1. Sn₆Cu₃Au₂Co [P3m1], Cd on the Cu site (next to 1 Co, 1 Cu and 6 Sn), 1/9 substitution: r2SCAN density of states within about 0.4 eV of the Fermi energy 0.418 states/eV per atom
2. Pt₃Nb₂S₈Se₂ [P3̄m1]: HSE06+D3(BJ) density of states within about 0.4 eV of the Fermi energy 0.259 states/eV per atom
3. Sc₄CSeS₂ [I4/mmm]: LDA (VWN) density of states within about 0.4 eV of the Fermi energy 0.378 states/eV per atom
4. RhMoNbTa [F4̄3m]: HSE12s density of states within about 0.4 eV of the Fermi energy 0.747 states/eV per atom
5. NiCo₅Mn₄ [P4/mmm], Fe on the Mn site (14-fold site), 25% Fe doping: AM05 density of states within about 0.4 eV of the Fermi energy 1.120 states/eV per atom, spin polarisation in the vicinity of the Fermi level -3.59 %, total spin moment per cell 19.8 Bohr magnetons, maximum local spin moment 2.825 Bohr magnetons
6. In₂PdPt₂Zr₃Mg [Cm], neutral In on the Zr site (13-fold site), supercell of 27 atoms: r2SCAN density of states within about 0.4 eV of the Fermi energy 0.471 states/eV per atom
7. CuCo₃Nb₂ [Ama2]: HSE06 density of states within about 0.4 eV of the Fermi energy 0.498 states/eV per atom, spin polarisation in the vicinity of the Fermi level 1.42 %, maximum local spin moment 2.113 Bohr magnetons
8. Cu₂Pd₉Mg [P4/mmm], Ag on the Cu site, 1/8 substitution: PBEsol density of states within about 0.4 eV of the Fermi energy 0.898 states/eV per atom
9. SnAu₅Y₆ [Cmmm]: r2SCAN+D3(BJ) density of states within about 0.4 eV of the Fermi energy 0.609 states/eV per atom
10. Sr2CaAu2 [P4/mbm], neutral Sr-on-Ca antisite, 40-atom cell: HISS density of states within about 0.4 eV of the Fermi energy 0.487 states/eV per atom
11. Ag₂Mg₃Sr [P6/mmm], neutral vacancy on the Sr sublattice, supercell of 36 atoms: HSE06 density of states within about 0.4 eV of the Fermi energy 0.432 states/eV per atom
12. Al₄CuPdY₂ [Amm2], Zn on the Al site (12-fold site), 1/16 substitution: HSE06 density of states within about 0.4 eV of the Fermi energy 0.277 states/eV per atom